crystal & space group & method & result \\
\hline
MnCo2AuN & P4/mmm & r2SCAN meta-GGA & Co NQCC (absolute value) 41.8 MHz; Co NQR frequency ν$_{NQR}$ (highest line) 8.86 MHz; V$_{zz}$(N) -1.09 ×10²¹ V/m²; electric field gradient asymmetry η at the nitrogen nucleus 0.00; N NQCC (absolute value) 0.538 MHz; N NQR frequency ν$_{NQR}$ (highest line) 0.404 MHz \\
Tl$_{2}$Ag$_{2}$ZrSe$_{4}$ & C2/m & r2SCAN+rVV10 & Zr NQCC (absolute value) 16.6 MHz; Zr NQR frequency ν$_{NQR}$ (highest line) 4.49 MHz \\
K$_{2}$Cu$_{2}$Cl$_{7}$ & P$\bar{1}$ & r2SCAN+rVV10 & Cu NQCC (absolute value) 66.8 MHz; Cu NQR frequency ν$_{NQR}$ (highest line) 33.4 MHz \\
Zr$_{2}$NbMoC$_{4}$ & R3m & r2SCAN meta-GGA & Mo NQCC (absolute value) 2.65 MHz; Mo NQR frequency ν$_{NQR}$ (highest line) 0.794 MHz \\
BaCuGa$_{2}$Si & Imm2 & r2SCAN meta-GGA & Cu NQCC (absolute value) 13.8 MHz; Cu NQR frequency ν$_{NQR}$ (highest line) 7.55 MHz; V$_{zz}$(Si) -2.41 ×10²¹ V/m²; electric field gradient asymmetry η at the silicon nucleus 0.40 \\
C$_{10}$H$_{8}$ClCuN$_{2}$S & P$\bar{1}$ & r2SCAN+rVV10 & S NQCC (absolute value) 33.2 MHz; S NQR frequency ν$_{NQR}$ (highest line) 17.1 MHz; V$_{zz}$(Cl) -6.15 ×10²¹ V/m²; electric field gradient asymmetry η at the chlorine nucleus 0.59; Cl NQCC (absolute value) 12.1 MHz; Cl NQR frequency ν$_{NQR}$ (highest line) 6.42 MHz \\
C$_{10}$H$_{8}$F$_{3}$NO & P$\bar{1}$ & r2SCAN+rVV10 & N NQCC (absolute value) 3.63 MHz; N NQR frequency ν$_{NQR}$ (highest line) 2.77 MHz \\
Ba2InGa3Ge4 & P-4m2 & r2SCAN meta-GGA & In NQCC (absolute value) 100 MHz; In NQR frequency ν$_{NQR}$ (highest line) 16.7 MHz \\